compound & space group & functional & remark & ΔE_f [eV per atom] & measured \\
\hline
Ge8S4TeSe3 & Cm & PET-MAD-S 1.6 (machine-learned potential) & doubtful: it includes the strain energy of another functional's geometry & -0.18 & - \\
B₂TaNbO₈ & I-4m2 & MACE-MPA-0 (machine-learned potential) & - & -2.75 & - \\
RuCo₂NiSi₈ & P2/m & r2SCAN & - & -0.37 & - \\
lithium hydroxide (LiOH) & P4/nmm & r2SCAN+D4 & doubtful: it includes the strain energy of another functional's geometry & -1.70 & formation enthalpy -484.93 kJ/mol (298.15 K) \\
Lu4O3S3 & Pm & PBEsol & - & -2.78 & - \\
In3GaN2As2 & Fmm2 & PBEsol & - & 0.03 & - \\
Cd3SSe2 & Imm2 & MACE-MPA-0 (machine-learned potential) & - & -0.64 & - \\
Cd₂MgZnSe₄ & Pm & PET-OMat-S (machine-learned potential) & - & -0.79 & - \\